Formula & Case & Method & Remark & Result \\
\hline
clean (10-10)-oriented β-Si$_3$N$_4$ surface & etch step Cl2(g) → Cl (on 1 N) + Cl (on 1 Si), with the surface's N-Si parted (Cl2 breaking its Cl-Cl bond), 1.32 nm² surface cell & rev-vdW-DF2//r2SCAN+rVV10 & not checked against measurements & ΔE$_{rxn}$ from isolated reactants to product -3.77 eV \\
adsorbed Ag atom (Ag_ad) on free-standing monolayer 1T-SnS$_2$ & - & DFT-HSE06 & depends on the cell's size; such values missed their lab check & transition level ε(0/+1) measured from the VBM 2.00 eV; transition level ε(0/+1) measured down from the CBM 0.53 eV; (+1/0) charge transition level relative to the vacuum level -5.44 eV \\